Task: estimate the r²SCAN+rVV10 result for (Al, Sb) co-doped anatase TiO2 (1 Al_Ti + 1 Sb_Ti in 16 f.u.) (lowest arrangement found, stress-free, space group Pmm2) (remark: not checked against measurements).
Answer: maximum oxygen offset with respect to its site in the ideal structure 0.08 Å

Task: estimate the r²SCAN+rVV10 result for (Ba, Ta) co-doped anatase TiO2 (1 Ba_Ti + 2 Ta_Ti in 16 f.u.) (lowest arrangement found, stress-free, space group P1) (remark: not checked against measurements).
Answer: maximum oxygen offset with respect to its site in the ideal structure 0.90 Å

Task: estimate the r²SCAN+rVV10 result for perovskite-type SrTiO3 with 2 Nd and 1 vacancy, both on the Sr sublattice, per 4 formula units (lowest arrangement found, stress-free, space group Cm) (remark: not checked against measurements).
Answer: maximum oxygen offset with respect to its site in the ideal structure 0.44 Å

Task: estimate the r²SCAN+rVV10 result for Ba-substituted Ruddlesden-Popper Sr2TiO4 (4 Ba on Sr sites per 4 f.u.) (lowest arrangement found, stress-free, space group P4/nmm) (remark: not checked against measurements).
Answer: maximum oxygen offset with respect to its site in the ideal structure 0.14 Å

Q: What does r²SCAN+rVV10 give for perovskite-phase CaTiO3 with Ga occupying 1 of the Ti sites and F occupying 1 of the O sites in 8 formula units (lowest arrangement found, stress-free, space group P1) (remark: not checked against measurements)?
A: The maximum oxygen offset with respect to its site in the ideal structure is 0.52 Å and the maximum fluorine offset with respect to its site in the ideal structure is 0.51 Å.

Task: estimate the r²SCAN+rVV10 result for (Dy, Ta) co-doped anatase TiO2 (1 Dy_Ti + 1 Ta_Ti in 8 f.u.) (lowest arrangement found, stress-free, space group P1) (remark: not checked against measurements).
Answer: maximum oxygen offset with respect to its site in the ideal structure 0.55 Å

Q: What does r²SCAN+rVV10 give for rutile TiO2 with 1 Ti replaced by Al and 1 by Ta in a supercell of 8 formula units (lowest arrangement found, (001) film at +2% biaxial strain, space group Cm) (remark: not checked against measurements)?
A: The maximum oxygen offset with respect to its site in the ideal structure is 0.06 Å.

Task: estimate the r²SCAN+rVV10 result for perovskite-type CaTiO3 with 2 La and 1 vacancy, both on the Ca sublattice, per 8 formula units (lowest arrangement found, stress-free, space group Pmm2) (remark: not checked against measurements).
Answer: maximum oxygen offset with respect to its site in the ideal structure 0.44 Å

Q: What does r²SCAN+rVV10 give for a perovskite-type SrTiO3/SrHfO3 superlattice with (111) interfaces (1 and 1 cation planes in turn, stress-free, space group P21/c) (remark: not checked against measurements)?
A: The maximum oxygen offset with respect to its site in the ideal structure is 0.31 Å.

Q: What does r²SCAN+rVV10 give for an anatase TiO2 supercell of 16 formula units with 1 Sc and 1 V substituting for Ti (lowest arrangement found, stress-free, space group P1) (remark: not checked against measurements)?
A: The maximum oxygen offset with respect to its site in the ideal structure is 0.22 Å.

Q: What does r²SCAN+rVV10 give for the 4-formula-unit SrTiO3 perovskite supercell with 1 Ba substituted for Sr ((001) film at +3% biaxial strain, space group Pmm2) (remark: not checked against measurements; for one orientation of the dopants; its symmetry isn't settled)?
A: The maximum oxygen offset with respect to its site in the ideal structure is 0.06 Å.

Q: What does r²SCAN+rVV10 give for (Ca, Ta) co-doped anatase TiO2 (1 Ca_Ti + 2 Ta_Ti in 16 f.u.) (lowest arrangement found, stress-free, space group P1) (remark: not checked against measurements)?
A: The maximum oxygen offset with respect to its site in the ideal structure is 0.32 Å.

Q: What does r²SCAN+rVV10 give for (Zn, Ta) co-doped anatase TiO2 (1 Zn_Ti + 2 Ta_Ti in 8 f.u.) (lowest arrangement found, stress-free, space group Cm) (remark: not checked against measurements)?
A: The maximum oxygen offset with respect to its site in the ideal structure is 0.21 Å.

Task: estimate the r²SCAN+rVV10 result for the 8-formula-unit SrTiO3 perovskite supercell with 4 Ba substituted for Sr (one quasi-random cell, (001) film at +2% biaxial strain, space group Ama2) (remark: not checked against measurements; for one orientation of the dopants).
Answer: maximum oxygen offset with respect to its site in the ideal structure 0.09 Å

Task: estimate the r²SCAN+rVV10 result for (Ga, Ta) co-doped anatase TiO2 (2 Ga_Ti + 2 Ta_Ti in 8 f.u.) (lowest arrangement found, stress-free, space group C2/m) (remark: not checked against measurements).
Answer: maximum oxygen offset with respect to its site in the ideal structure 0.08 Å

Task: estimate the r²SCAN+rVV10 result for (Ga, W) co-doped anatase TiO2 (2 Ga_Ti + 1 W_Ti in 16 f.u.) (lowest arrangement found, stress-free, space group P-4m2) (remark: not checked against measurements).
Answer: maximum oxygen offset with respect to its site in the ideal structure 0.05 Å